Simulation summary

[PBEsol+D3(BJ)] Zn2InAl3O8 (space group #8), +1% uniaxial strain parallel to [100] (remark: doubtful): hole conductivity effective mass (directional harmonic mean) = 2.160 m0
[r²SCAN] cubic CsSnBr3 (space group Pm-3m): hole conductivity effective mass (directional harmonic mean) = 0.058 m0
[GGA-PBEsol] ZrGeO4 (zirconium orthogermanate) (space group #119) (remark: doubtful): hole conductivity effective mass (directional harmonic mean) = 5.237 m0
[GGA-PBEsol] ScGa2BP4 (space group #6): hole conductivity effective mass (directional harmonic mean) = 0.649 m0
[GGA-PBEsol] alpha-quartz-type aluminum orthophosphate, under 15 GPa pressure: hole conductivity effective mass (directional harmonic mean) = 3.078 m0
[vdW-DF-C09] cubic perovskite sodium tantalum oxide, sheared by +3% between the [110] and [001] axes: hole conductivity effective mass (directional harmonic mean) = 1.587 m0, elastic strain energy = 2.838 meV atom⁻¹, shear stress = 2.458 GPa
[GGA-PBEsol] BaCaHfZrO6 (space group #47) (remark: doubtful): hole conductivity effective mass (directional harmonic mean) = 1.232 m0
[PBE+U] KZnInH6 (space group #187): hole conductivity effective mass (directional harmonic mean) = 1.047 m0